Computed values

[SCAN] FrNa2AsS4 (space group I-42m): theoretical band-gap energy = 2.38 eV
[DFT-PBEsol] AsGa6NP4 (space group P3m1, no. 156): Hill shear modulus = 46.72 GPa, Hill-averaged Young's modulus = 118.9 GPa, elastic stiffness coefficient c11 = 149.2 GPa, elastic stiffness coefficient c12 = 61.33 GPa, elastic stiffness coefficient c13 = 45.31 GPa, elastic stiffness coefficient c33 = 183.7 GPa
[DFT-PBEsol] NiZnGa (space group Amm2): elastic-constant Debye temperature T_D = 380.6 K
[DFT (LDA)] CdInNSc2 (space group P4/mmm, no. 123): theoretical band-gap energy = 0.00 eV